Computed values

Q: What does a calculation of Eu²⁺'s light (r2SCAN+U ΔSCF and a learned potential's force constants) give for Sr3PO4N [Cc]?
A: The width of Eu²⁺'s emission band at 300 K is 252 meV.